First-principles data

Fe<sub>4</sub>CsAs<sub>2</sub> [R-3m, #166], interstitial H (H<sub>i</sub>)
functional: r2SCAN
H–host binding energy for a single guest atom: -0.27 eV
relaxation volume of one H interstitial: 0.3 Å³
net cell magnetic moment change ΔM for one added H atom: -0.62 μ_B
net magnetic moment reduction caused by one added H atom: 0.62 μ_B

AlHf<sub>2</sub>N MAX phase, interstitial H (H<sub>i</sub>)
functional: r2SCAN
H–host binding energy for a single guest atom: 0.14 eV
relaxation volume of one H interstitial: 0.1 Å³
net cell magnetic moment change ΔM for one added H atom: 0.00 μ_B

InCu<sub>6</sub>Ge [Pmm2, #25], interstitial H (H<sub>i</sub>)
functional: r2SCAN
H–host binding energy for a single guest atom: -0.61 eV
relaxation volume of one H interstitial: 6.0 Å³
net cell magnetic moment change ΔM for one added H atom: 0.00 μ_B

CuAl8 [I4/mmm], interstitial H
functional: r2SCAN
H–host binding energy for a single guest atom: -0.73 eV
relaxation volume of one H interstitial: 3.8 Å³
net cell magnetic moment change ΔM for one added H atom: 0.00 μ_B

Ga<sub>4</sub>Mg<sub>2</sub>Y [C2/c, #15], interstitial H (H<sub>i</sub>)
functional: r2SCAN
H–host binding energy for a single guest atom: -0.08 eV
relaxation volume of one H interstitial: 2.3 Å³
net cell magnetic moment change ΔM for one added H atom: 0.00 μ_B

MnP-type NiSi, interstitial H (H<sub>i</sub>)
functional: r2SCAN
H–host binding energy for a single guest atom: -1.09 eV
relaxation volume of one H interstitial: 2.4 Å³
net cell magnetic moment change ΔM for one added H atom: 0.00 μ_B

Ni<sub>4</sub>TbB [P6/mmm, #191], interstitial H (H<sub>i</sub>)
functional: r2SCAN
remark: 4f moments left out
H–host binding energy for a single guest atom: 0.20 eV
relaxation volume of one H interstitial: 2.8 Å³
net cell magnetic moment change ΔM for one added H atom: 0.00 μ_B

ErPdZn [P-62m], interstitial H
functional: r2SCAN
remark: 4f moments left out
H–host binding energy for a single guest atom: 0.26 eV
relaxation volume of one H interstitial: 3.8 Å³
net cell magnetic moment change ΔM for one added H atom: 0.00 μ_B